With ωB97X-D3(BJ), we obtain for the gas-phase ligand exchange Ru(CH2CHCH2)2(1,5-cyclooctadiene) + BH3 → RuH(CH2CHCH2)(1,5-cyclooctadiene) + BH2CH2CHCH2 (cod: 1,5-cyclooctadiene) a Ru-H distance (new bond in the first product) of 1.53 Å, a Ru-H Mayer bond order (new bond in the first product) of 0.92, a Hirshfeld charge on the Ru in the first product of 0.35 e, a B-C distance (new bond in the second product) of 1.57 Å, a B-C Mayer bond order (new bond in the second product) of 1.07 and a Hirshfeld charge on the B in the second product of 0.10 e.
With ωB97X-D3(BJ), we obtain for the gas-phase protolysis RuH(O)F3 + H2 → RuH2(O)F2 + HF (remark: a species has a lower, rearranged form) a Ru-H distance (new bond in the first product) of 1.57 Å, a Ru-H Mayer bond order (new bond in the first product) of 0.88 and a Hirshfeld charge on the Ru in the first product of 0.75 e.